We ran optPBE-vdW on Cd3InGa2Sb3S3 (space group Cm, monoclinic) and found that its energy of mixing from CdGaSbS and CdInSbS in the R3m structure is -0.742 meV/atom.